Computed values

According to DFT-LDA, CrF₆Ge in R-3, No. 148 (remark: doubtful: it includes the strain energy of another functional's geometry) has a formation energy of -2.5 eV per atom.

At the DFT (PBEsol) level, Ag₂BaGeS₂Te₂ in C2, No. 5 shows a lowest optical phonon at the zone centre (negative if imaginary) of -42.07 cm⁻¹.